First-principles data

Calculations on Ru2MoTi3 in #123 with HSE yield a D(E) averaged from about 0.4 eV below to about 0.4 eV above EF of 0.544 states/eV per atom. Calculations on SrAgCu2Sb2 in P-3m1 with vdW-DF2 yield a D(E) averaged from about 0.4 eV below to about 0.4 eV above EF of 0.398 states/eV per atom. Calculations on Rh2MnZr in #123 with r²SCAN (remark: not the ground state) yield a D(E) averaged from about 0.4 eV below to about 0.4 eV above EF of 0.289 states/eV per atom, a spin polarization P close to the Fermi level of -37.17 % and a largest local spin magnetic moment μ_spin of 4.173 μ_B. With GAM, we obtain for Sc5S6 in #12 a D(E) averaged from about 0.4 eV below to about 0.4 eV above EF of 0.446 states/eV per atom. With r²SCAN, we obtain for N substituting for B in Mn2AlB2 MAB phase in Cmmm (1 in 10) a D(E) averaged from about 0.4 eV below to about 0.4 eV above EF of 0.483 states/eV per atom, a spin polarization P close to the Fermi level of -44.38 %, a net spin magnetisation per cell of 26.81 μ_B and a largest local spin magnetic moment μ_spin of 2.953 μ_B. Calculations on Hf substituting for Ta (site 3 of 3) in VTiTa3C5 in #160 (1 in 12) with GGA-PBEsol (remark: doubtful: the cell's symmetry or starting geometry may have kept it from a lower structure) yield a D(E) averaged from about 0.4 eV below to about 0.4 eV above EF of 0.345 states/eV per atom. With r²SCAN, we obtain for a neutral Zr vacancy (next to 1 Nb, 12 Zn and 3 Zr) in Zn8NbZr2Hf in #8 (36-atom cell) a D(E) averaged from about 0.4 eV below to about 0.4 eV above EF of 0.754 states/eV per atom. Calculations on Mo substituting for vanadium in VNbP in #157 (1 in 9) with DFT-LDA yield a D(E) averaged from about 0.4 eV below to about 0.4 eV above EF of 0.581 states/eV per atom. With DFT-LDA, we obtain for Ge substituting for Ga (site 2 of 6) in Ga6PSb5 in #6 (1 in 12) a D(E) averaged from about 0.4 eV below to about 0.4 eV above EF of 0.097 states/eV per atom. Calculations on neutral interstitial O in Zr6HfN7 in #12 (28-atom cell) with HSE yield a D(E) averaged from about 0.4 eV below to about 0.4 eV above EF of 0.234 states/eV per atom. With r2SCAN+SOC, we obtain for a neutral Pt vacancy (next to 8 Pt, 2 W and 2 Zn) in WPt6Zn in P4/mmm (32-atom cell) a D(E) averaged from about 0.4 eV below to about 0.4 eV above EF of 0.514 states/eV per atom. Calculations on O substituting for F (2-fold site) in TiRb2F5 in #123 (1 in 20) with r²SCAN yield a D(E) averaged from about 0.4 eV below to about 0.4 eV above EF of 0.231 states/eV per atom, a spin polarization P close to the Fermi level of 99.88 %, a net spin magnetisation per cell of 3 μ_B and a largest local spin magnetic moment μ_spin of 0.722 μ_B. With rev-vdW-DF2, we obtain for B substituting for C (next to 3 Hf, 2 Nb and 1 Ta) in NbTa2Hf3C6 in #2 (1 in 12) a D(E) averaged from about 0.4 eV below to about 0.4 eV above EF of 0.273 states/eV per atom. Calculations on LaAu4Sb in F-43m with GGA-PBEsol (remark: doubtful) yield a D(E) averaged from about 0.4 eV below to about 0.4 eV above EF of 0.343 states/eV per atom. Calculations on Zn substituting for Mg in Ga2Cu2MgSr in #12 (1 in 4) with HSE yield a D(E) averaged from about 0.4 eV below to about 0.4 eV above EF of 0.322 states/eV per atom. Calculations on P substituting for Se (site 2 of 3) in PdTa2Se6 in #12 (1 in 18) with MS0 yield a D(E) averaged from about 0.4 eV below to about 0.4 eV above EF of 0.227 states/eV per atom.